Calculations on Cs$_{2}$AgBiI$_{6}$ (cesium silver bismuth iodide) in P$\bar{3}$m1 (gap: HSE06) with the Bethe-Salpeter equation (on r2SCAN's bands) yield a lowest singlet exciton binding energy from the Bethe–Salpeter equation of 0.329 eV, an energy of the first bright exciton relative to the lowest singlet exciton of 0.000 meV, a total oscillator strength density of the lowest-lying bright exciton of 0.54 per nm³, a lowest bright exciton oscillator strength for optimally polarised light of 0.8 per nm³ and an exciton singlet–triplet splitting of 84.9 meV.
With r2SCAN meta-GGA, we obtain for Mo$_{2}$Mn$_{4}$AlSi in R$\bar{3}$m (remark: the magnetic order is undecided) a maximum local magnetic moment of 3.34 Bohr magnetons, a J$_{s}$ of 1.11 T, an absolute DOS spin polarization at E$_{F}$ of 24 % and a ferromagnetic stabilization energy relative to the lowest competing magnetic order of 2 meV per magnetic atom.